Calculated properties

Compound  Case  Theory  Remark  Vineyard attempt frequency (along [-100]) [THz]  Magnitude of the saddle's imaginary frequency (along [-100]) [THz]
adsorbed Ti atom on the Si termination of C54 TiSi₂(011)  top atoms shifted to the lowest form found in the cut's own cell, with a the shortest axis and c the longest  DFT (r2SCAN)  not checked against measurements; its lowest form is Si vacancy plus Si adatom plus Ti adatom; a lower path may exist; a lower form of the defect may exist; uses lower magnetic states in which it wasn't relaxed; this form of the face wouldn't be stable in equilibrium  90  2.0